V3S4Se2 in P-3m1, in the Sn3S4Se2 lattice | PBE+D3(BJ) | density of states N(E) averaged over approximately E_F ± 0.2 eV: 1.202 states/eV per atom | spin polarization around the Fermi energy: 88.82 % | maximum site-projected spin moment: 1.411 μ_B
B2 CdAu in Pm-3m | PW91 | density of states N(E) averaged over approximately E_F ± 0.2 eV: 0.248 states/eV per atom
WTiO4 in Cmmm | r2SCAN | density of states N(E) averaged over approximately E_F ± 0.2 eV: 0.580 states/eV per atom
Ta3Nb5 in Pmmm, in the Ta3Mo5 lattice | PBEsol | density of states N(E) averaged over approximately E_F ± 0.2 eV: 1.282 states/eV per atom
Sc3LaB in Pm-3m | WC | density of states N(E) averaged over approximately E_F ± 0.2 eV: 1.405 states/eV per atom
WC in Fm-3m, -1% biaxial strain in the (110) plane | PBEsol | density of states N(E) averaged over approximately E_F ± 0.2 eV: 0.513 states/eV per atom | elastic strain energy: 3.997 meV/atom | average of the two in-plane principal stresses (tension taken as positive): -6.830 GPa
hcp Fe, (0001) plane strained biaxially by +0.5% | PBEsol | density of states N(E) averaged over approximately E_F ± 0.2 eV: 1.210 states/eV per atom | avg. Fermi velocity v_F: 3.725 10⁵ m/s | elastic strain energy: 1.029 meV/atom | average of the two in-plane principal stresses (tension taken as positive): 3.394 GPa
WTi4C5 in R-3m, (0001) plane strained biaxially by -2.25% | PBEsol | density of states N(E) averaged over approximately E_F ± 0.2 eV: 0.213 states/eV per atom | elastic strain energy: 20.06 meV/atom | average of the two in-plane principal stresses (tension taken as positive): -14.72 GPa
Mo4FeCoB4 in P4/m, +2% (110) biaxial strain, out-of-plane dimension fixed | revPBE | density of states N(E) averaged over approximately E_F ± 0.2 eV: 0.583 states/eV per atom | spin polarization around the Fermi energy: -6.35 % | maximum site-projected spin moment: 2.017 μ_B
eta2-AlCu in C2/m, +4.5% [001] uniaxial strain | TPSS | density of states N(E) averaged over approximately E_F ± 0.2 eV: 0.215 states/eV per atom
TaNbC2 in R-3m, P = 3 GPa | AM05 | density of states N(E) averaged over approximately E_F ± 0.2 eV: 0.330 states/eV per atom | avg. Fermi velocity v_F: 7.554 10⁵ m/s
Ag2In in P63/mmc, on the lattice of Cu2In | PBEsol | density of states N(E) averaged over approximately E_F ± 0.2 eV: 0.161 states/eV per atom
PtPd2 in P-3m1 | PBE | density of states N(E) averaged over approximately E_F ± 0.2 eV: 2.035 states/eV per atom | avg. Fermi velocity v_F: 2.931 10⁵ m/s
Au2In in Amm2, (001) plane strained biaxially by +3% | PBE | density of states N(E) averaged over approximately E_F ± 0.2 eV: 0.306 states/eV per atom | average of the two in-plane principal stresses (tension taken as positive): 1.029 GPa
Cu2SeBr2 in Pmmm, in the Cu2SBr2 lattice | rev-vdW-DF2 | density of states N(E) averaged over approximately E_F ± 0.2 eV: 0.807 states/eV per atom
CaMnNiP2 in I-4m2 | AM05 | density of states N(E) averaged over approximately E_F ± 0.2 eV: 0.605 states/eV per atom
HfSe2 in P63/mmc | SCAN (remark: doubtful) | density of states N(E) averaged over approximately E_F ± 0.2 eV: 0.077 states/eV per atom
FeCo2NiB2 in Cm, under +2.4% shear between [010] and [100] | PBEsol | density of states N(E) averaged over approximately E_F ± 0.2 eV: 1.044 states/eV per atom | spin polarization around the Fermi energy: -45.37 % | maximum site-projected spin moment: 1.805 μ_B | elastic strain energy: 1.685 meV/atom | shear stress τ: 2.671 GPa
CaZn2Sb2 in P-3m1, at 1.5 GPa | PBE | density of states N(E) averaged over approximately E_F ± 0.2 eV: 0.041 states/eV per atom
Ba2RuSnO6 in Fm-3m | PBE | density of states N(E) averaged over approximately E_F ± 0.2 eV: 0.448 states/eV per atom | spin polarization around the Fermi energy: -89.68 % | maximum site-projected spin moment: 1.549 μ_B
TaRuRhCo in Pmmm, P = 7.5 GPa | vdW-DF-cx | density of states N(E) averaged over approximately E_F ± 0.2 eV: 0.890 states/eV per atom | avg. Fermi velocity v_F: 3.945 10⁵ m/s
Ti2NbN3 in Immm | PBEsol | density of states N(E) averaged over approximately E_F ± 0.2 eV: 0.420 states/eV per atom
KHgCl3 in Pm-3m | TPSS | density of states N(E) averaged over approximately E_F ± 0.2 eV: 0.060 states/eV per atom
HgSnSeTe in P4/mmm | vdW-DF-cx | density of states N(E) averaged over approximately E_F ± 0.2 eV: 0.320 states/eV per atom | avg. Fermi velocity v_F: 6.684 10⁵ m/s